First-principles data

PtTe2 (platinum ditelluride) (space group No. 58) / BEEF-vdW / softest optical mode frequency at q = 0 (negative if unstable) 26.83 cm^-1
TePI (space group P3m1) / r2SCAN+rVV10 (remark: doubtful) / average electron effective mass 0.23 m0
K2TeBr4I2 (space group I4/m), +3% biaxial strain in the (001) plane, other dimensions held / HSE06 hybrid DFT / calculated min. direct gap 2.791 eV
Sr2PtZn3 (space group R-3m) / DFT (PBEsol) / basal-plane resistivity scaling figure of merit (ρ_0λ) 10.47 10⁻¹⁶ Ω m² / out-of-plane (c-axis) ρλ product 12.26 10⁻¹⁶ Ω m² / ν (Hill average) 0.316 / polycrystalline longitudinal sound velocity 3.586 km s⁻¹ / transverse sound velocity v_t of the polycrystalline aggregate 1.862 km s⁻¹ / θ_D^el 227.0 K
VTi3C2N2 (space group No. 65) / MACE-MPA-0 (machine-learned potential) / modulus of rigidity (Hill average) 197.8 GPa / E_VRH 484.6 GPa / ν (Hill average) 0.225 / polycrystalline longitudinal sound velocity 10.17 km s⁻¹ / transverse sound velocity v_t of the polycrystalline aggregate 6.058 km s⁻¹ / θ_D^el 942.8 K
Zn3PbSe2Te2 (space group No. 8) / DD-r2SCANH / calculated E_gap 1.85 eV
AlClIBr (space group No. 1) / r2SCAN+D4 (remark: doubtful: it includes the strain energy of another functional's geometry) / formation enthalpy -1.38 eV/atom
Zn2Mg2STe3 (space group No. 6) / WC / hole effective mass (harmonic mean over directions) 0.295 m0